DFT results

Calculations on HfTiGe (#129) with DFT-r2SCAN yield an energy of formation of -0.74 eV per atom.

Calculations on PtAg3 (#221) with DFT-PBEsol yield an energy of formation of 0.02 eV per atom.

With DFT-PBEsol, we obtain for Ca2CdZnSe4 (Pmm2) an energy of formation of -1.11 eV per atom.

With DFT-PBEsol, we obtain for La2Lu2SiGeO (#123) (2/2 superlattice) an energy of formation of -1.43 eV per atom.

Calculations on CuPtAl3 (P2/c) (2 + 2 superlattice) with DFT-HSE06 yield an energy of formation of -0.69 eV per atom.

Calculations on TaCoNiAl (#156) (3/3 superlattice) with PET-OMat-S (machine-learned potential) yield an energy of formation of -0.45 eV per atom.

Calculations on Ca4CdPb2 (#166) with OFR2 (remark: doubtful: it includes the strain energy of another functional's geometry) yield an energy of formation of -0.55 eV per atom.

Calculations on Au4In4BiSb (#164) (2/2 superlattice) with rMS-RPBEl (remark: doubtful: it includes the strain energy of another functional's geometry) yield an energy of formation of -0.15 eV per atom.

With SCAN, we obtain for YIrAs (#109) (remark: doubtful: it includes the strain energy of another functional's geometry) an energy of formation of -1.16 eV per atom.

With MACE-MPA-0 (machine-learned potential), we obtain for Pd2NiPtSi2 (#25) (3/3 superlattice) an energy of formation of -0.64 eV per atom.

With DFT-HSE06, we obtain for CsRbCd2Sb2 (#99) an energy of formation of -0.47 eV per atom.

With DFT-PBEsol, we obtain for TiIrRhZn (F-43m) an energy of formation of -0.75 eV per atom.